Computed values

Formula	System	Method	Remark	Total electron ionization cross section at 8 eV [Å²]	Total electron ionization cross section at 10 eV [Å²]	Total electron ionization cross section at 12 eV [Å²]	Total electron ionization cross section at 15 eV [Å²]	Total electron ionization cross section at 20 eV [Å²]	Total electron ionization cross section at 30 eV [Å²]
gaseous Zr(NH2)2	name: diamidozirconium	binary-encounter-Bethe (BEB) theory on Hartree-Fock orbitals with an ωB97M-V threshold	not checked against measurements; its ionization threshold is unsure; Hartree-Fock's electronic state may differ from DFT's; a ground state's spin is unsure; spin-contaminated	0.797	1.69	2.65	4.07	6.23	8.83
gaseous Mo(C4H6)	name: (butadiene)molybdenum	binary-encounter-Bethe (BEB) theory on Hartree-Fock orbitals with an ωB97M-V threshold	not checked against measurements; Hartree-Fock's electronic state may differ from DFT's; a ground state's spin is unsure	0.380	1.50	2.95	5.21	8.80	13.4